Computed values

When the (001) surface of Mg4Ag2In5 (space group P2/m) (ending in half a plane of In over MgIn) is calculated with DFT-r2SCAN, the isotropic surface stress f (tensile positive) is 1.7 N/m.

When the (100) rock salt ScSb surface (space group Fm-3m) (ScSb-terminated, with ScSb beneath) is calculated with r2SCAN+rVV10, the isotropic surface stress f (tensile positive) is 1.4 N/m.

When the (20-1) AgGeSeS₂ surface (space group C2/m) (Se-terminated, with Ag beneath) is calculated with r2SCAN+rVV10, the isotropic surface stress f (tensile positive) is 0.1 N/m.

We ran DFT-r2SCAN on the (001) surface of CaY4Ag5 (space group P4/mmm) (ending in half a plane of Ca over Ag) and found that its isotropic surface stress f (tensile positive) is 0.5 N/m.

We ran DFT-r2SCAN on the (101) EuRu₂Ge₂ surface (space group I4/mmm) (terminated by half a layer of Eu, with Ru beneath) and found that its isotropic surface stress f (tensile positive) is 0.9 N/m.

We ran DFT-r2SCAN on the (110) EuNiGe₂ surface (space group Cmcm) (Eu-terminated, with Ge beneath) and found that its isotropic surface stress f (tensile positive) is 1.3 N/m.

We ran DFT-r2SCAN on the (10-11) surface of Au3In2 (space group P-3m1) (ending in Au over AuIn2) and found that its isotropic surface stress f (tensile positive) is 0.6 N/m.

We ran r2SCAN+rVV10 on the (101) Hg₄TeSe₂S surface (space group I-42m) (terminated by half a layer of Te, with Hg beneath) and found that its isotropic surface stress f (tensile positive) is 0.4 N/m.

When the (01-12) CoSnF₆ surface (space group R-3) (terminated by half a layer of F, with 2 F and CoSn beneath) is calculated with r2SCAN+U, the isotropic surface stress f (tensile positive) is 0.2 N/m.

We ran DFT-r2SCAN on the (110) Sc₂WO₆ surface (space group P4₂/mnm) (O-terminated, with 2 O beneath) and found that its isotropic surface stress f (tensile positive) is 1.1 N/m.

We ran r2SCAN+rVV10 on the (100) Rb₂PuO₂Cl₄ surface (space group C2/m) (Rb-terminated, with O beneath) and found that its isotropic surface stress f (tensile positive) is 0.0 N/m.

We ran DFT-r2SCAN on the (100) BaCuSeF surface (space group P4/nmm) (BaCuSeF-terminated, with BaCuSeF beneath) and found that its isotropic surface stress f (tensile positive) is 0.0 N/m.

When the (112) surface of Sr5Ge3 (space group I4/mcm) (ending in half a plane of Sr over Sr) is calculated with DFT-r2SCAN, the isotropic surface stress f (tensile positive) is 0.8 N/m.

We ran DFT-r2SCAN on the (101) YbOs₂Si₂ surface (space group I4/mmm) (terminated by half a layer of Yb, with Os beneath) and found that its isotropic surface stress f (tensile positive) is 0.9 N/m.

We ran DFT-r2SCAN on the (100) LiGe surface (space group I4₁/a) (Li-terminated, with Ge, Li and Ge beneath) and found that its isotropic surface stress f (tensile positive) is 1.2 N/m.

When the (100) Ruddlesden–Popper NaPrTiO₄ surface (NaPrTiO₄-terminated, with NaPrTiO₄ beneath) is calculated with DFT-r2SCAN (remark: 4f levels left out), the isotropic surface stress f (tensile positive) is 0.7 N/m.